Computed values

LaErCl6 in P-3 by r2SCAN+rVV10 => density 4.38 g/cm3, formation energy with respect to competing phases 20 meV/atom
CoO2 in P-3m1 by GGA-PBE => density 4.19 g/cm3, formation energy with respect to competing phases 64 meV/atom, cohesive energy per atom 4.62 eV atom⁻¹, electronic density of states at the Fermi level N(E_F) 0.64 per eV per atom